When a sheet of MnBi2Se2Te2 (space group R-3m) (2 layers) is calculated with r2SCAN+rVV10, the electron affinity χ is 4.32 eV.
When the (001) facet of low cristobalite (SiO₂) (8.5 Å thin film) is calculated with PBE, the electron affinity χ is 4.02 eV. Measurements on SiO2 (amorphous) find an electron affinity of 0.9 eV (298 K).
When a (110) thin film of CdO (≈14 Å thick, Cd → Mg substitution at the outermost Cd sites) is calculated with SCAN, the electron affinity χ is 4.66 eV.
We ran PBEsol on ferroelectric LiTaO₃(11-20) surface (space group R3c, no. 161) (10.3 Å thin film) and found that its electron affinity χ is 3.37 eV.